First-principles data

[PBE] VW2N3 (R32), R32 chemical order, 42% hetero-pairs (remark: doubtful: it includes the strain energy of another functional's geometry): relative energy vs. the R32 ordering with 67% heteroatomic pairs = 15.64 meV atom⁻¹
[r2SCAN] W2MoN3 (R32), R32 chemical order, 42% hetero-pairs (remark: doubtful: it includes the strain energy of another functional's geometry): relative energy vs. the R32 ordering with 67% heteroatomic pairs = -4.018 meV atom⁻¹